First-principles data

GeZr3SnO10 in R3m by DFT-r2SCAN → heat of formation -2.78 eV per atom